r²SCAN run on Al7BN8 in Cm, Bi on Al's site, an ordered alloy, on the 4b site with 4 N neighbours at a mean 1.88 Å finished: closest bismuth–nitrogen distance, charge state +1 = 2.09 Å, displacement of Bi from the lattice site in charge state +1 = 0.13 Å, closest bismuth–nitrogen distance, charge state 0 = 2.14 Å, displacement of Bi from the lattice site in charge state 0 = 0.17 Å, closest bismuth–nitrogen distance, charge state -1 = 2.19 Å, displacement of Bi from the lattice site in charge state -1 = 0.24 Å